Calculated properties

The N_{O}–N_{O} center in o-HfO2 (Pca2_1) (charge +3, spin 1/2, on the O site with 3 Hf at a mean 2.10 Å and the O site with 4 Hf at a mean 2.18 Å, about C1 symmetry, nucleus: Hf with 6 O at 1.96 to 2.35 Å and 2 N at 2.21 to 2.70 Å, 2.7 Å from the atom with the most spin) was studied in PBEsol on HSE06 geometries (remark: the electron may be partly the host's own; the isotropic part lacks core polarization), where its isotropic hyperfine coupling constant of ¹⁷⁷Hf equals 67.7 MHz and its axial part (A∥ − A_iso)/2 of the ¹⁷⁷Hf hyperfine tensor equals 7.10 MHz.